First-principles data

At the PBEsol on rescaled r²SCAN geometries level, an unsupported Ø 0.8 nm nanowire with [100] axial orientation, made of W2N (space group I41/amd, No. 141) (periodic W12N6 cell of 18 atoms, current parallel to the wire, at 300 K) (remark: not checked against measurements; partly reconstructed from the ideal cut) shows a ballistic conductance at -0.2 eV relative to the Fermi level of 5.11 G₀, a ballistic conductance at -0.1 eV relative to the Fermi level of 5.85 G₀, a ballistic conductance at +0.1 eV relative to the Fermi level of 4.98 G₀ and a ballistic conductance at +0.2 eV relative to the Fermi level of 4.36 G₀.
At the ωB97M-V//ωB97X-D3(BJ) level, the homogeneous gas reaction in which GeCl3CH3 and Al(CH3)3 swap ligands to yield GeCl2(CH3)2 and Al(CH3)2Cl (remark: not checked against measurements) shows a 298 K reaction enthalpy of -103.0 kJ mol⁻¹, a Gibbs free energy change for the reaction at 100 °C and 1 bar of -105.7 kJ mol⁻¹, a Gibbs free energy change for the reaction at 200 °C and 1 bar of -106.7 kJ mol⁻¹, a Gibbs free energy change for the reaction at 300 °C and 1 bar of -107.7 kJ mol⁻¹ and a Gibbs free energy change for the reaction at 400 °C and 1 bar of -108.7 kJ mol⁻¹.
According to HSE06 ΔSCF on r²SCAN geometries, an O atom (of a hydroxyl; neighbours Zn at 1.98 Å (which has 4 O), Zn at 2.02 Å (4 O), Zn at 2.03 Å (4 O); H at 1.008 Å; 1.01 Å from the defect) at interstitial H (charge +1; as a hydroxyl; nearest metals Zn at 2.4 Å, Zn at 2.5 Å, Zn at 2.5 Å, Zn at 2.6 Å and Zn at 2.6 Å) in amorphous gallium-zinc oxide (1:5 Ga:Zn) (remark: a learned potential made the glass; without the cell's charged background, about 0.2 eV higher per unit of positive charge) has a core-electron binding energy shift ΔCEBE of O 1s from the O mean in the defect-free film of 1.12 eV.
At the optB88-vdW on rev-vdW-DF2 geometries level, an ordered monolayer of the amine C8H19N (R-NH2 → RNH2*, R = octyl) on bare GaN(10-10) (3.04 molecules per nm², 1 per cell) (remark: this kind of calculation missed its lab check; such changes were mostly too negative; protons moved, so the layer isn't quite the equation's product) shows a work function change upon coating (vacuum level shift, no band bending) of -0.75 eV.